First-principles data

Task: estimate the PBE result for TiN on 1.8 nm HfO2 and 0.7 nm SiO2, oxygen plane with 3 N.
Answer: threshold voltage -0.0119 V, effective work function 4.19 eV and work of separation 6.93 J/m²